rhombohedral Ga₂CS in R3m by revPBE+D3(BJ) → CBM effective mass 0.33 m₀
trigonal Sc₃In₃Ga₂BAl₃N₁₂ in P3 by PBEsol → CBM effective mass 0.23 m₀
triclinic Mg₄Sn₂SiGeN₈ in P1 by PBE → CBM effective mass 0.23 m₀
tetragonal CaCu₂O₂ in I4₁/amd by TPSS → CBM effective mass 0.24 m₀
AlInN2 in R3m by rev-vdW-DF2 → CBM effective mass 0.14 m₀
trigonal K₉Te₃H₂F in P3̄m1 by PBE → CBM effective mass 0.53 m₀
trigonal Sc₃Ga₅BAl₃N₁₂ in P31m by PBEsol → CBM effective mass 0.27 m₀
MgZn3O4 in Amm2 by r2SCAN → CBM effective mass 0.26 m₀
triclinic Ge₃SnSi₂N₈ in P1 by LDA → CBM effective mass 0.29 m₀
3R-MoSe₂, sheet, 3 layers by rVV10 → CBM effective mass 0.65 m₀
orthorhombic Y₃NbO₇ in Cmcm by PBEsol → CBM effective mass 0.98 m₀
monoclinic Hg₂AlIn₃Te₈ in C2 by PBE+D3(BJ) → CBM effective mass 0.08 m₀
rhombohedral Li₂NbBiO₆ in R3̄ by PBE → CBM effective mass 0.70 m₀
monoclinic La₅YTa₂O₁₄ in C2/m by PBEsol (remark: doubtful) → CBM effective mass 1.45 m₀
cubic BaSrZr₂O₆ in Fm3̄m by RPBE → CBM effective mass 0.53 m₀
orthorhombic ordered ZnSe₀.₂Te₀.₈ in Imm2 by PBEsol → CBM effective mass 0.09 m₀
HgSbSe₂S, sheet by PBEsol+D3 → CBM effective mass 0.21 m₀
monoclinic Ga₂AlSbAs₂ in C2 by LDA → CBM effective mass 0.04 m₀
monoclinic Bi₃SbSe₃Te₃ in Pm, sheet, 2 layers by PBE+D3(BJ) → CBM effective mass 0.11 m₀
InTeI in P21/c, sheet, 2 layers by revPBE+D3(BJ) → CBM effective mass 1.30 m₀
monoclinic Sn₃Si₂GeC₆ in Cm by PBE (remark: doubtful) → CBM effective mass 0.32 m₀
monoclinic Na₅LiCl₄Br₂ in C2 by PBEsol → CBM effective mass 0.37 m₀
In2AlP2As in Cm by PBEsol → CBM effective mass 0.08 m₀
monoclinic HfPtS₄ in P2/m by GLLB-SC → CBM effective mass 0.44 m₀
rhombohedral Sb₂STe₂ in R3m by BLYP (remark: doubtful) → CBM effective mass 0.11 m₀
In2Ga2AlP5 in R3m by PBE → CBM effective mass 0.09 m₀
Gd2LuScO6 in P21/c by PBE (remark: doubtful) → CBM effective mass 5.85 m₀
monoclinic Cs₂TeSe₄ in C2/m by PBEsol → CBM effective mass 0.40 m₀
orthorhombic BN in Fmm2, sheet, 5 layers by rev-vdW-DF2 (remark: doubtful) → CBM effective mass 0.54 m₀
tetragonal HfZrSiGeO₈ in I4̄ by PBE → CBM effective mass 1.59 m₀
orthorhombic MgCd₂Te₂S in Imm2 by PBEsol (remark: doubtful: it relaxed to a cell whose proportions differ from the given one's by over 8%) → CBM effective mass 0.12 m₀
GaP by PBEsol → CBM effective mass 0.31 m₀ [measured: electron mass 0.35 m_e (298 K)]